At the PBEsol level, HfPtAl in P63/mmc shows a C33 of 187.8 GPa, a C44 of 44.70 GPa, a ν_H of 0.342, a polycrystalline longitudinal elastic wave velocity v_l of 4.312 km/s, a speed of sound (shear waves, polycrystal) of 2.113 km/s and a Θ_D (elastic) of 276.7 K.
At the rVV10 level, HfPt4Se9Te in P3m1 shows a C33 of 39.27 GPa, a C44 of 20.51 GPa and a ν_H of 0.255.
At the PBEsol level, rhombohedral Na2CuSnCl6 in R3 shows a C33 of 49.47 GPa, a C44 of 12.16 GPa, a ν_H of 0.351, a polycrystalline longitudinal elastic wave velocity v_l of 3.980 km/s, a speed of sound (shear waves, polycrystal) of 1.907 km/s and a Θ_D (elastic) of 223.0 K.
According to HSE06+D3(BJ), trigonal NbWSSe3 in P3m1 has a C33 of 90.45 GPa, a C44 of 22.20 GPa and a ν_H of 0.228.
According to PBEsol, trigonal BaSr2ZnSi2O8 in P-3m1 has a C33 of 260.5 GPa, a C44 of 45.33 GPa, a ν_H of 0.292, a polycrystalline longitudinal elastic wave velocity v_l of 5.962 km/s, a speed of sound (shear waves, polycrystal) of 3.231 km/s and a Θ_D (elastic) of 456.3 K.
According to PBEsol, tetragonal SrMgAu2Sn in I-4m2 has a C33 of 99.11 GPa, a C44 of 24.18 GPa, a ν_H of 0.366, a polycrystalline longitudinal elastic wave velocity v_l of 3.270 km/s, a speed of sound (shear waves, polycrystal) of 1.501 km/s and a Θ_D (elastic) of 175.4 K.
According to PBEsol, tetragonal Cs3Ag2I in P4/mmm has a C33 of 15.38 GPa, a C44 of 7.55 GPa, a ν_H of 0.236, a polycrystalline longitudinal elastic wave velocity v_l of 1.992 km/s, a speed of sound (shear waves, polycrystal) of 1.172 km/s and a Θ_D (elastic) of 110.8 K.
According to PBEsol, Zr2VW in R-3m has a C33 of 199.6 GPa, a C44 of 39.58 GPa, a highest zone-center phonon frequency of the computed cell of 205.7 1/cm, a max. atomic spin moment m_s of 1.922 μ_B, a ν_H of 0.373 and a polycrystalline longitudinal elastic wave velocity v_l of 4.533 km/s.
According to PBEsol, tetragonal Zn2GeSiAs4 in I-4 has a C33 of 108.4 GPa, a C44 of 55.07 GPa, a ν_H of 0.254, a polycrystalline longitudinal elastic wave velocity v_l of 5.032 km/s, a speed of sound (shear waves, polycrystal) of 2.890 km/s and a Θ_D (elastic) of 342.0 K.
At the PBEsol level, HfTiB4 in P6/mmm shows a C33 of 471.6 GPa, a C44 of 275.1 GPa, a ν_H of 0.127, a polycrystalline longitudinal elastic wave velocity v_l of 8.634 km/s, a speed of sound (shear waves, polycrystal) of 5.643 km/s and a Θ_D (elastic) of 883.2 K.
According to PBEsol, tetragonal In3SbSe2 in I4/mmm has a C33 of 132.0 GPa, a C44 of 18.47 GPa, a ν_H of 0.307, a polycrystalline longitudinal elastic wave velocity v_l of 3.684 km/s, a speed of sound (shear waves, polycrystal) of 1.943 km/s and a Θ_D (elastic) of 219.9 K.
According to vdW-DF2, hexagonal BaGeTeO6 in P-6c2 has a C33 of 109.7 GPa, a C44 of 31.11 GPa, a ν_H of 0.297, a polycrystalline longitudinal elastic wave velocity v_l of 5.263 km/s, a speed of sound (shear waves, polycrystal) of 2.828 km/s and a Θ_D (elastic) of 374.6 K.